Computed values

GFN1-xTB (tight binding) gives Ga$_{6}$InP$_{7}$ [I$\bar{4}$m2, No. 119] a volume of 22.8 Å³ per atom.
r2SCAN predicts that MoN$_{2}$Ti [Pmmn, No. 59] has a volume of 9.7 Å³ per atom.